Calculated properties

Compound & Symmetry & System & experiment & Functional & Remark & Result \\
\hline
ferroelectric orthorhombic zirconium oxide & - & H interstitial & - & DD-RSH-CAM & a lower state may be missing; this method missed its lab check & (-1/+1) transition level above the valence band 4.65 eV; (-1/+1) transition level below the conduction band 1.81 eV \\
Cr on Mo's site beside O on S's site in free-standing monolayer 2H-MoS2 & - & - & - & dielectric-dependent range-separated hybrid r2SCAN & such values missed their lab check & (0/+1) donor level above the valence band 0.20 eV; (0/+1) donor level below the conduction band 2.55 eV; (+1/0) charge transition level relative to the vacuum level -6.45 eV; (-1/0) acceptor level above the valence band 1.99 eV; (-1/0) acceptor level below the conduction band 0.76 eV; (0/-1) charge transition level relative to the vacuum level -4.67 eV \\
tetragonal barium titanium oxide & - & F interstitial & - & DD-RSH-CAM & the perfect host is probably unstable at 0 K; a lower state may be missing; this method missed its lab check & (-1/+1) transition level above the valence band 2.89 eV; (-1/+1) transition level below the conduction band 1.47 eV \\
Ta on W's site beside O on Se's site in free-standing monolayer 2H-WSe2 & - & - & - & hybrid DFT (HSE06) & such values missed their lab check & (-1/0) acceptor level above the valence band 0.60 eV; (-1/0) acceptor level below the conduction band 1.48 eV; (0/-1) charge transition level relative to the vacuum level -4.88 eV \\
c-boron arsenide & - & La substitutional on B & - & hybrid DFT (HSE06) & not converged with the cell's size; less sure for a partly filled d or f shell & (0/+1) donor level above the valence band 0.37 eV; (0/+1) donor level below the conduction band 1.46 eV \\
monolayer phosphorene (free-standing) containing Ti_P & - & - & - & dielectric-dependent range-separated hybrid r2SCAN & a charge is only barely stable; such values missed their lab check & (0/+1) donor level above the valence band 0.06 eV; (0/+1) donor level below the conduction band 2.09 eV; (+1/0) charge transition level relative to the vacuum level -5.70 eV \\
zinc-blende indium(III) phosphide & No. 216 & Ti interstitial & - & hybrid DFT (HSE06) & a lower state may be missing; less sure for a partly filled d or f shell; a charge may not be stable; this method missed its lab check & (+3/+4) transition level above the valence band 0.13 eV; (+3/+4) transition level below the conduction band 1.29 eV \\
GeSi3 & No. 115 & Co substitutional on Ge, chemically ordered alloy & - & hybrid DFT (HSE06) & less sure for a partly filled d or f shell; this method missed its lab check & (-1/0) acceptor level above the valence band 0.49 eV; (-1/0) acceptor level below the conduction band 0.44 eV \\
quartz-type germanium oxide & - & Cr substitutional on Ge & - & DD-RSH-CAM & less sure for a partly filled d or f shell; the host's gap may be too wide; this method missed its lab check & (+1/+2) double donor level above the valence band 1.23 eV; (+1/+2) double donor level below the conduction band 7.44 eV; (0/+1) donor level above the valence band 2.42 eV; (0/+1) donor level below the conduction band 6.24 eV; (-1/0) acceptor level above the valence band 5.66 eV; (-1/0) acceptor level below the conduction band 3.01 eV \\
zinc-blende CdS & F-43m & Si on S's site & - & r2SCAN with HSE06 band edges & - & (0/+2) transition level above the valence band 1.18 eV; (0/+2) transition level below the conduction band 0.92 eV; (-1/0) acceptor level above the valence band 1.56 eV; (-1/0) acceptor level below the conduction band 0.55 eV \\
beta-gallia & No. 12 & C interstitial, ground-state configuration in each charge state & - & DFT (r2SCAN) & not checked against measurements & (+2/+4) transition level above the valence band 1.32 eV; d(ET − EV)/dp, +4/+2 level -7 meV/GPa; ∂(E_CBM − ε(+4/+2))/∂P 52 meV/GPa \\
InAl7N8 & No. 8 & P substitutional on N, ordered alloy, Wyckoff position 2a, coordinated by 4 Al at an average distance of 1.94 Å & - & r2SCAN with HSE06 band edges & a charge may not be stable; an unsure finite-size correction; the host's gap may be too narrow & (+2/+3) triple donor level above the valence band 0.23 eV; (+2/+3) triple donor level below the conduction band 4.30 eV \\
zinc-blende gallium(III) phosphide & No. 216 & Si substitutional on Ga & GaP (zincblende, F-43m): defect level below the conduction band 82.1 meV (for Si, donor) & G0W0 from r2SCAN + r2SCAN relaxation energies & not converged with the cell's size; not checked against measurements & (0/+1) donor level above the valence band 2.19 eV \\
periclase (magnesia) & - & Pd substitutional on Mg & - & G0W0 from r2SCAN + r2SCAN relaxation energies & less sure for a partly filled d or f shell; the host's gap may be too narrow; not converged with the cell's size; not checked against measurements & (+1/+2) double donor level above the valence band 2.34 eV \\
corundum (aluminium oxide) & - & Se substitutional on O & - & hybrid DFT (HSE06) & the host's gap may be too narrow & (+4/+5) transition level above the valence band 1.10 eV; (+4/+5) transition level below the conduction band 7.01 eV \\
α-quartz SiO2 & P3221 & interstitial Ir, in its lowest form at each charge & - & hybrid DFT (HSE06) & not checked against measurements & (+1/+2) double donor level above the valence band 2.53 eV \\
P on S's site in free-standing monolayer SnS (puckered) & - & - & - & hybrid DFT (HSE06) & the defect holds the carrier little better than the perfect sheet does; an unsure charge correction; such values missed their lab check & (+1/+2) double donor level above the valence band -0.30 eV; (+1/+2) double donor level below the conduction band 2.53 eV; (+2/+1) charge transition level relative to the vacuum level -5.51 eV \\
m-hafnium dioxide & - & Mo substitutional on Hf, M_tot = 2 μ_B at q = 0, M_tot = 3 μ_B at q = -1 & - & DFT (r2SCAN) & this method missed its lab check & (-1/0) acceptor level above the valence band 3.30 eV; (-1/0) acceptor level below the conduction band 1.28 eV \\
tungstenite (tungsten disulphide) & No. 194 & vanadium substitutional on W & - & hybrid DFT (HSE06) & less sure for a partly filled d or f shell; this method missed its lab check & (-1/0) acceptor level above the valence band 0.18 eV; (-1/0) acceptor level below the conduction band 1.41 eV \\
β-silicon carbide & - & Ag interstitial & - & DD-RSH-CAM + a hydrogenic model with r2SCAN's band mass & a lower state may be missing; less sure for a partly filled d or f shell; this method missed its lab check & (0/+1) donor level above the valence band 2.40 eV; (0/+1) donor level below the conduction band 0.04 eV \\
1T-hafnium disulphide & No. 164 & W substitutional on Hf & - & G0W0 from r2SCAN + r2SCAN+rVV10 relaxation energies & spin-orbit coupling matters here, and is left out; less sure for a partly filled d or f shell; not converged with the cell's size; not checked against measurements & (+1/+2) double donor level above the valence band 0.64 eV \\
CH3 substituting for N in freestanding monolayer h-BN & - & - & - & r2SCAN+rVV10 & the carrier is lower when delocalised; the same atoms are lower as another defect; one charge is never the lowest in HSE06 (negative U); such values missed their lab check & (0/+1) donor level above the valence band -1.10 eV; (+1/0) charge transition level relative to the vacuum level -7.15 eV \\
β-silicon nitride & - & Zn substitutional on Si, ground-state configuration in each charge state & - & DFT (r2SCAN) & not checked against measurements & (-1/0) acceptor level above the valence band 0.35 eV; d(ET − EV)/dp, 0/-1 level 2 meV/GPa; ∂(E_CBM − ε(0/-1))/∂P 12 meV/GPa \\
PZT 50/50 (Pb2ZrTiO6) & No. 160 & P substitutional on Ti & - & r2SCAN with HSE06 band edges & the host's gap is unsure; this method missed its lab check & (-1/+1) transition level above the valence band 2.87 eV; (-1/+1) transition level below the conduction band 1.01 eV \\
a vacancy of O in free-standing monolayer SnO & - & - & - & r2SCAN+rVV10 + spin-orbit coupling & an unsure charge correction; such values missed their lab check & (+1/+2) double donor level above the valence band 0.90 eV; (+1/+2) double donor level below the conduction band 2.51 eV; (+2/+1) charge transition level relative to the vacuum level -4.96 eV \\
adatom of O on free-standing monolayer ZrNCl (β) & - & - & - & rev-vdW-DF2 & one charge is never the lowest in HSE06 (negative U); such values missed their lab check & (-2/-1) double acceptor level above the valence band 2.04 eV; (-2/-1) double acceptor level below the conduction band -0.13 eV; (-1/-2) charge transition level relative to the vacuum level -4.84 eV \\
SH on Se's site in free-standing monolayer 2H-MoSe2 & - & - & - & r2SCAN+rVV10 + spin-orbit coupling & such values missed their lab check & (0/+1) donor level above the valence band 0.94 eV; (0/+1) donor level below the conduction band 0.53 eV; (+1/0) charge transition level relative to the vacuum level -4.54 eV; (-1/0) acceptor level above the valence band 1.71 eV; (-1/0) acceptor level below the conduction band -0.25 eV; (0/-1) charge transition level relative to the vacuum level -3.77 eV \\
interstitial C atom located within the sheet of suspended monolayer InSe & - & - & - & hybrid DFT (HSE06) & the defect holds the carrier little better than the perfect sheet does; such values missed their lab check & (+1/+2) double donor level above the valence band -0.49 eV; (+1/+2) double donor level below the conduction band 2.76 eV; (+2/+1) charge transition level relative to the vacuum level -6.93 eV \\
Ba dissolved interstitially in a-SiCN:H with 39% H & - & average of the lowest-energy sites of the cells & - & r2SCAN+rVV10 on r2SCAN geometries & not checked against measurements; the glass is a bond-switching model & (0/+2) transition level above the valence band 1.55 eV \\
Li dissolved interstitially in a-SiCN:H with 39% H & - & average of the lowest-energy sites of the cells & - & PBEsol on r2SCAN geometries & not checked against measurements; the glass is a bond-switching model; charge or spin leaves the guest in some cells & (0/+1) donor level above the valence band 2.67 eV \\
HfZrO4 & P21 & Cr on Hf's site, an ordered alloy & - & DD-RSH-CAM & less sure for a partly filled d or f shell; a charge may not be stable; this method missed its lab check & (0/+1) donor level above the valence band 1.58 eV; (0/+1) donor level below the conduction band 5.16 eV; (-1/0) acceptor level above the valence band 1.64 eV; (-1/0) acceptor level below the conduction band 5.11 eV \\
diamond-cubic Ge & Fd-3m & vanadium (V, which isn't a vacancy) on Ge's site & - & hybrid DFT (HSE06) & an unsure finite-size correction; spin-orbit coupling matters here, and is left out; may be too deep; less sure for a partly filled d or f shell; this method missed its lab check & (-1/0) acceptor level above the valence band 0.04 eV; (-1/0) acceptor level below the conduction band 0.72 eV \\